DFT results

| Formula | Space group | System | Functional | Remark | Result | experiment |
|---|---|---|---|---|---|---|
| chalcopyrite copper gallium telluride | - | (110) facet, 6.4 Å thin film | WC | - | electron affinity 4.60 eV | - |
| δ-tungsten carbide | - | (11-20) facet, 10.2 Å thin film | GGA-PBE | - | surface energy γ 3.77 J/m² | WC (P-6m2): mean surface energy = 2.8 J/m² |
| cubic Zr4Sr3BaO12 | #229 | - | r²SCAN | doubtful: it includes the strain energy of another functional's geometry | ΔE_f -3.56 eV per atom | - |
| orthorhombic NiFeB2 | #26 | (010) facet, 7.8 Å thin film | PET-OMat-S (machine-learned potential) | - | surface energy γ 2.31 J/m² | - |
| trigonal ZnMg2O3 | #164 | - | HSE06@PBE | - | theoretical band gap E_g 5.27 eV | - |
| trigonal Al10MoW | #149 | Ga dopant on an Al site (Ga_Al) (site 2 of 5), on 1 of 30 sublattice sites | GGA-PBE | - | density of states N(E) averaged over approximately E_F ± 0.4 eV 0.187 states/eV per atom | - |
| GaAlAsSb | R3m | (11-20) surface, 8.3 Å film | PBE0@PBE | - | electron affinity 3.54 eV | - |
| C | R-3m | - | LDA | - | wavenumber of the lowest-lying optical phonon at the Brillouin zone centre (negative if imaginary) 33.72 cm^-1 | - |
| In3PAs2 | Imm2 | (010) surface, 12.7 Å film | PET-OMAD-S (machine-learned potential) | - | surface energy γ 0.53 J/m² | - |
| hexagonal MoHfN2 | #187 | (11-20) facet, 4.4 Å thin film | GGA-PBEsol | - | vacuum work function 3.93 eV | - |
| tetragonal ZnPb2O3 | #99 | Tl dopant on a Pb site (Tl_Pb) (site 1 of 4), 12.5% Tl substitution | HSE03 | - | theoretical gap between the highest occupied and lowest unoccupied levels 0.000 eV | - |
| Fe3MnPtNi | P4mm | (110) surface, 7.2 Å film | GGA-PBEsol | doubtful | density of states N(E) averaged over approximately E_F ± 0.2 eV 1.323 states/eV per atom; spin polarization near E_F -25.97 %; largest on-site spin moment 2.999 Bohr magnetons | - |